First-principles data

With r2SCAN, we obtain for Ba₂Pd₃O₅ (Cmmm) (under 5 GPa) a DOS within ~0.2 eV of EF of 0.521 states/eV per atom.
Calculations on FePt6Ni (P4/mmm) (+3% biaxial strain in the (001) plane) with PBEsol+DMFT yield a maximum dynamically screened moment of a d shell in the paramagnetic state of 2.762 Bohr magnetons and a largest instantaneous d-electron local moment of 2.927 Bohr magnetons.
Calculations on Au₂TeBr₆ (R3̄) with RS-DDH yield a calculated bandgap energy of 2.1 eV.
With PET-OMat-S (machine-learned potential), we obtain for Ru5Al6 (Immm) a volume of 15 Å³/atom.
Calculations on CVMo (P3m1) with PBEsol yield a volume of 12 Å³/atom.
With r2SCAN, we obtain for NbVO₄ (Pmn2₁) a net spin moment of 0.3 μB per atom.
Calculations on anatase TiO₂ (I4₁/amd) with BLYP yield a directionally averaged hole effective mass (harmonic mean) of 1.523 m0. Measurements on TiO2 (I41/amd) find a hole mass of 0.8 m_e (anatase).
With HLE17, we obtain for PbHfN2 (P4/nmm) a calculated bandgap energy of 1.2 eV.